Computed values

HSE06 run on ordered Ge0.75Si0.25 (space group P63mc) finished: calculated E_gap = 0.8 eV